Computed values

We ran DFT (r2SCAN) on neutral antisite Au on the Mg sublattice in Mg3AuN in #221 (40-atom cell) and found that its mean outward shift of the defect site's first shell of neighbours is 0.036 Å and its largest shift of a host atom is 0.036 Å.
When a neutral Ir vacancy in IrNi3Si4 in R3 (32-atom cell) is calculated with DFT (r2SCAN), the mean outward shift of the defect site's first shell of neighbours is -0.095 Å and the largest shift of a host atom is 0.245 Å.
When a neutral Ni vacancy in RhNiCu2 in R-3m (36-atom cell) is calculated with DFT (PBEsol), the mean outward shift of the defect site's first shell of neighbours is -0.005 Å and the largest shift of a host atom is 0.052 Å.
When a neutral vacant Co site in CaCo2As2 in #139 (25-atom cell) is calculated with DFT (r2SCAN), the mean outward shift of the defect site's first shell of neighbours is -0.081 Å and the largest shift of a host atom is 0.085 Å.
When neutral antisite As on the Fe sublattice in SrFeRhAs2 in #119 (25-atom cell) is calculated with DFT (r2SCAN), the mean outward shift of the defect site's first shell of neighbours is 0.367 Å and the largest shift of a host atom is 0.372 Å.
When a neutral Sb-on-Se antisite in Cu3SbSe4 in P-43m (32-atom cell) is calculated with DFT (r2SCAN), the mean outward shift of the defect site's first shell of neighbours is 0.112 Å and the largest shift of a host atom is 0.168 Å.
We ran DFT (r2SCAN) on a neutral Ti-on-Pd antisite (5-fold site) in Sr2TiPd3As4 in P-4m2 (40-atom cell) and found that its mean outward shift of the defect site's first shell of neighbours is 0.022 Å and its largest shift of a host atom is 0.112 Å.
We ran DFT (r2SCAN) on a neutral vacant Al site (next to 6 Ag and 6 Al) in Ag3Cu2Al3 in #156 (32-atom cell) and found that its mean outward shift of the defect site's first shell of neighbours is -0.022 Å and its largest shift of a host atom is 0.053 Å.
We ran DFT (r2SCAN) on a neutral C vacancy (next to 2 Ta and 4 Ti) in TaTi4C5 in I4/m (30-atom cell) and found that its mean outward shift of the defect site's first shell of neighbours is 0.095 Å and its largest shift of a host atom is 0.111 Å.
When a neutral Hf-on-Ti antisite (site 1 of 3) in Ti3Hf2C2N3 in Imm2 (50-atom cell) is calculated with DFT (r2SCAN), the mean outward shift of the defect site's first shell of neighbours is 0.033 Å and the largest shift of a host atom is 0.047 Å.
We ran DFT (r2SCAN) on a neutral vacant Si site (site 2 of 3) in Sn2Si5CGe6 in #1 (42-atom cell) and found that its mean outward shift of the defect site's first shell of neighbours is -0.340 Å and its largest shift of a host atom is 0.404 Å.
We ran DFT (r2SCAN) on a neutral vacant Ni site (4-fold site) in Ni2HfGe2 in #129 (40-atom cell) and found that its mean outward shift of the defect site's first shell of neighbours is -0.190 Å and its largest shift of a host atom is 0.190 Å.
When a neutral vacant Rh site (14-fold site) in Ti2NbRh3 in #123 (24-atom cell) is calculated with DFT (r2SCAN), the mean outward shift of the defect site's first shell of neighbours is -0.043 Å and the largest shift of a host atom is 0.120 Å.
When neutral antisite Np on the Al sublattice in NpAl2 in #227 (24-atom cell) is calculated with DFT (PBEsol), the mean outward shift of the defect site's first shell of neighbours is 0.149 Å and the largest shift of a host atom is 0.440 Å.
We ran DFT (r2SCAN) on a neutral Ag vacancy in Rb2AgCl7 in C2/m (40-atom cell) and found that its mean outward shift of the defect site's first shell of neighbours is -0.013 Å and its largest shift of a host atom is 1.467 Å.
When a neutral Rb vacancy in RbNiC2N2Br in I4/mmm (28-atom cell) is calculated with DFT (r2SCAN), the mean outward shift of the defect site's first shell of neighbours is -0.030 Å and the largest shift of a host atom is 0.146 Å.
When a neutral O vacancy (site 8 of 8) in MgZn7O8 in Cm (32-atom cell) is calculated with DFT (r2SCAN), the mean outward shift of the defect site's first shell of neighbours is -0.173 Å and the largest shift of a host atom is 0.268 Å.
When neutral antisite Pd on the In sublattice in Pd5InGe in #123 (28-atom cell) is calculated with DFT (r2SCAN), the mean outward shift of the defect site's first shell of neighbours is -0.023 Å and the largest shift of a host atom is 0.037 Å.
We ran DFT (PBEsol) on neutral antisite Ni on the Ga sublattice (site 2 of 2) in Ir4NiCuGa2 in #123 (32-atom cell) and found that its mean outward shift of the defect site's first shell of neighbours is -0.030 Å and its largest shift of a host atom is 0.030 Å.
We ran DFT (PBEsol) on a neutral Cs vacancy in CsUZrTe5 in Pmma (32-atom cell) and found that its mean outward shift of the defect site's first shell of neighbours is -0.020 Å and its largest shift of a host atom is 0.067 Å.
We ran DFT (PBEsol) on a neutral vacant Ga site (site 2 of 6) in ordered Ga0.75Al0.25As0.375Sb0.625 in #6 (32-atom cell) and found that its mean outward shift of the defect site's first shell of neighbours is -0.358 Å and its largest shift of a host atom is 0.433 Å.
We ran DFT (r2SCAN) on a neutral vacant Ca site in Ca2LaCu4Ga2 in #12 (27-atom cell) and found that its mean outward shift of the defect site's first shell of neighbours is 0.033 Å and its largest shift of a host atom is 0.232 Å.
We ran DFT (r2SCAN) on a neutral vacant Pd site (next to 4 Cu, 4 Pd and 4 Sn) in Pd2CuSn in #123 (32-atom cell) and found that its mean outward shift of the defect site's first shell of neighbours is -0.043 Å and its largest shift of a host atom is 0.077 Å.
We ran DFT (r2SCAN) on a neutral vacant Al site in ordered In0.5Al0.5As0.5Sb0.5 in #156 (36-atom cell) and found that its mean outward shift of the defect site's first shell of neighbours is -0.214 Å and its largest shift of a host atom is 0.334 Å.
We ran DFT (r2SCAN) on a neutral Ag vacancy in Ba2CoAgN in P4/mmm (30-atom cell) and found that its mean outward shift of the defect site's first shell of neighbours is -0.019 Å and its largest shift of a host atom is 0.070 Å.
We ran DFT (r2SCAN) on a neutral vacant Ga site (next to 2 Ga and 6 Mn) in Mn6Ga5 in #194 (44-atom cell) and found that its mean outward shift of the defect site's first shell of neighbours is -0.067 Å and its largest shift of a host atom is 0.101 Å.
When neutral antisite Ga on the Sb sublattice in Ga2AlPSb2 in #119 (30-atom cell) is calculated with DFT (r2SCAN), the mean outward shift of the defect site's first shell of neighbours is -0.148 Å and the largest shift of a host atom is 0.305 Å.
We ran DFT (r2SCAN) on a neutral vacant O site (next to 6 Zn) in ordered Mg0.25Zn0.75O in #11 (32-atom cell) and found that its mean outward shift of the defect site's first shell of neighbours is -0.073 Å and its largest shift of a host atom is 0.420 Å.
We ran DFT (r2SCAN) on a neutral W-on-Zr antisite in ZrWTi3C5 in R3m (40-atom cell) and found that its mean outward shift of the defect site's first shell of neighbours is -0.082 Å and its largest shift of a host atom is 0.083 Å.
When a neutral vacant O site (site 1 of 3) in InScO3 in #160 (35-atom cell) is calculated with DFT (r2SCAN), the mean outward shift of the defect site's first shell of neighbours is -0.015 Å and the largest shift of a host atom is 0.033 Å.
When a neutral vacant Ni site in Ca2Ni2Zn in #71 (40-atom cell) is calculated with DFT (r2SCAN), the mean outward shift of the defect site's first shell of neighbours is 0.051 Å and the largest shift of a host atom is 0.337 Å.
We ran DFT (r2SCAN) on a neutral V vacancy in NbVAl2 in P4/mmm (32-atom cell) and found that its mean outward shift of the defect site's first shell of neighbours is 0.001 Å and its largest shift of a host atom is 0.013 Å.